Gd3O2F4 (I4/mmm, No. 139) was studied in r2SCAN, where its volume equals 12.9 Å³/atom. Within PBEsol+D3(BJ), SnS2 (Fd-3m, No. 227) (at 1 GPa) is found to have a volume of 21.9 Å³/atom. In4Cd3 (R-3m, No. 166) (at 4.5 GPa) was studied in LDA, where its volume equals 21.6 Å³/atom. WTe2 (P63/mmc, No. 194) was studied in rev-vdW-DF2, where its volume equals 26.3 Å³/atom. NaZnBi (P4/nmm, No. 129) was studied in LDA, where its volume equals 23.9 Å³/atom. Within rVV10, TaNbPt2Se6Te2 (P3m1) is found to have a volume of 24.2 Å³/atom. CrFePt6 (P4/mmm) (+0.8% biaxial strain in the (110) plane) was studied in PBEsol, where its volume equals 14.5 Å³/atom. Within PBEsol, V2CSb (P63/mmc, No. 194) (+1.5% biaxial strain in the (0001) plane) is found to have a volume of 13.4 Å³/atom.